Simulation summary

rhombohedral lithium hexafluoroantimonate(V) (LiSbF$_6$) (space group R-3, no. 148) by HSE -> calculated smallest direct gap 7.76 eV